Task: estimate the ωB97X-D3(BJ) result for gaseous MgCl(OMe)⁻ (doublet, anion of: chloro(methoxo)magnesium).
Answer: magnesium–chlorine distance 2.319 Å, magnesium–oxygen distance 1.866 Å and Cl–Mg–O valence angle 116 °